Q: What does PET-OMat-S (machine-learned potential) give for Pt substituting for Ni in CaNi4Sn2 (I4/mcm) (1 in 16)?
A: The ΔE$_{sub}$ is -0.58 eV.

Q: What does HSE06 hybrid DFT give for the (010) facet of Ge2 Ni1 Pd1 (P2$_1$/m) (7.0 Å slab) (remark: doubtful: it includes the strain energy of another functional's geometry)?
A: The specific surface energy is 1.39 J/m^2.